When atomic chlorine on the Ni-terminated (100) surface of δ-Ni₂Si (lattice axes b < a < c), precovered with 11.5 H atoms per nm² (1.05 nm² cell) is calculated with r2SCAN+rVV10//rev-vdW-DF2 (remark: the same calculation in rev-vdW-DF2 missed its lab check on clean surfaces; the layer rearranges into a higher form than its reference, and a lower one may exist), the adsorption energy ΔE_ads (exothermic negative) is -3.16 eV and the ΔE_ads relative to the clean surface (positive = weaker adsorption) is 0.52 eV.
We ran rev-vdW-DF2 on atomic I adsorbed on Ru/Si-terminated CsCl-type RuSi(110) precovered with 3.1 PF3 per nm² (0.97 nm² cell) (remark: this method missed its lab check on clean surfaces) and found that its adsorption energy ΔE_ads (exothermic negative) is -2.64 eV and its ΔE_ads relative to the clean surface (positive = weaker adsorption) is 0.09 eV.